When Sc6CuAuIn4 (I4/mmm) is calculated with DFT-PBEsol, the V/N is 20.4 A^3/atom.